Crystal & System & Functional & Remark & Result \\
\hline
atomic Ru adsorbed on Ru(10-11) & - & RPBE//rev-vdW-DF2 & the same calculation in rev-vdW-DF2 missed its lab check & formation energy relative to the Ru bulk phase 0.70 eV \\
Rh(hfac)(CO) adsorbed on Rh(111) & hfac: hexafluoroacetylacetonate & optB88-vdW//rev-vdW-DF2 & the same calculation in rev-vdW-DF2 missed its lab check & ΔE$_{f}$ (vs. Rh(s), CH$_{4}$(g), H$_{2}$O(g), HF(g), H$_{2}$(g)) 9.62 eV \\
CH$_{3}$NCH on Al-terminated θ-CuAl$_{2}$(001) & - & rev-vdW-DF2 & this method missed its lab check & ΔE$_{form}$ with CH$_{4}$, NH$_{3}$ and H$_{2}$ gases as the energy reference 1.55 eV \\
CHC adsorbed on Si-terminated C49-TiSi2(021) (axes a < c < b) & - & rev-vdW-DF2 & this method missed its lab check & formation energy with CH$_{4}$(g) and H$_{2}$(g) as reference states 2.59 eV \\
O at an interstitial site in amorphous In-Zn oxide (In:Zn = 5:1 at. ratio) & at a site where it rests at charge 0 as a peroxide ion, with O bonded to In at 2.19 Å, In at 2.26 Å, In at 2.37 Å, and O bonded to In at 2.18 Å, Zn at 2.20 Å, In at 2.23 Å, Fermi level at the conduction band minimum, against ½O2 & HISS & a learned potential made the glass; not checked against measurements, and a related check on crystals missed; one site in one model & formation energy at charge 0 0.41 eV; formation energy at charge -2 -1.41 eV \\
CCCCC(ads) on TaSi$_{2}$(10$\bar{1}$2) with Si termination & - & r²SCAN+rVV10//rev-vdW-DF2 & the same calculation in rev-vdW-DF2 missed its lab check & formation energy with CH$_{4}$(g) and H$_{2}$(g) as reference states 8.88 eV \\
an interstitial O2 molecule in amorphous Ga-Zn oxide (Ga:Zn = 1:5) & at a site beside a void where it rests at charge 0 as a triplet O2 molecule, with O bonded to Zn at 2.44 Å, and O bonded to Zn at 2.40 Å, Fermi level at the conduction band minimum, against O2 gas & DD-PBE0 & a learned potential made the glass; not checked against measurements, and a related check on crystals missed; without dispersion; one site in one model & formation energy at charge 0 1.28 eV; formation energy at charge -1 -0.23 eV; formation energy at charge -2 -1.61 eV \\
F on O's site in amorphous InGaZnO4 (cooled at 270 K/ps) & at an O site originally bonded to Ga at 1.82 Å, In at 2.13 Å, In at 2.18 Å, Fermi level at the conduction band minimum, against ½F2 and ½O2 & r²SCAN & a learned potential made the glass; not checked against measurements; one site in one model & formation energy at charge +1 -1.36 eV \\
atomic Hf adsorbed on Hf/N-terminated HfN(100) & - & rev-vdW-DF2 & this method missed its lab check; the program warned about an electronic state & formation energy relative to the Hf bulk phase 2.29 eV \\
AlClF adsorbed on Al-terminated γ-TiAl(110) & - & r²SCAN+rVV10//rev-vdW-DF2 & the same calculation in rev-vdW-DF2 missed its lab check; the slab's lower magnetic state isn't used & ΔE$_{f}$ [Al(s), HCl(g), HF(g), H$_{2}$(g) reference] -4.00 eV \\
interstitial O in amorphous In-Ga-Zn oxide (In:Ga:Zn = 3:1:2) & at a site where it rests at charge 0 as a peroxide ion, with O bonded to Ga at 1.95 Å, Zn at 2.38 Å, and O bonded to Zn at 1.98 Å, In at 2.40 Å, In at 2.50 Å, Fermi level at the conduction band minimum, against ½O2 & HSE06 & a learned potential made the glass; not checked against measurements, and a related check on crystals missed; one site in one model & formation energy at charge 0 0.54 eV \\
oxygen vacancy in amorphous Ga–Zn–O (Ga:Zn = 2:1) & site-averaged, Fermi level at the conduction band minimum (n-type limit), ½O$_{2}$ reference & r²SCAN & a learned potential made the glass; not checked against measurements & formation energy at charge +2 4.43 eV; formation energy at charge 0 3.99 eV \\